Simulation summary

1. monolayer BiOI/NbN(100) interface: r²SCAN+rVV10 work of adhesion W_adh for rigid separation 0.633 J/m², sheet-to-surface distance 3.11 Å, WF of the contact 3.237 eV, ΔE_vac on adding the sheet 0.738 eV
2. Pm-3m SmRh(110) on F-43m BAs(110): r²SCAN+rVV10 minimum interfacial distance 2.31 Å, interfacial dipole energy -1.16 eV